Calculated properties

YB2 deposited on Si (100) by r2SCAN with HSE06 band edges (remark: this method failed its lab check) => electron barrier 0.56 eV, hole barrier 0.56 eV
ZrRu deposited on GaN (0001) by r2SCAN with HSE06 band edges (remark: this method failed its lab check) => electron barrier 0.20 eV, hole barrier 2.95 eV
Hf5Si3 deposited on Si (100) by r2SCAN with HSE06 band edges (remark: this method failed its lab check) => electron barrier 0.27 eV, hole barrier 0.85 eV
Ni3Ge deposited on β-Ga2O3 (001) by r2SCAN with HSE06 band edges (remark: this method failed its lab check) => electron barrier 0.98 eV, hole barrier 3.21 eV
the interface of Er3Si5(11-21) on Si(001) by DFT-r2SCAN (remark: an idealized interface; this method failed its lab check) => electron barrier 0.58 eV, hole barrier 0.20 eV
Pmmn Cu3Al(100) on F-43m GaAs(110) by r2SCAN+rVV10 with HSE06 band edges (remark: this method failed a lab check: a barrier's change between two metals on one substrate) => electron barrier 0.64 eV, hole barrier 0.67 eV
Ir (001)/ZnWO4 (010) interface by r2SCAN+rVV10 with HSE06 band edges => electron barrier 0.86 eV
MgY on ZnO(10-10) by r2SCAN with HSE06 band edges (remark: this method failed its lab check) => electron barrier -0.50 eV, hole barrier 3.00 eV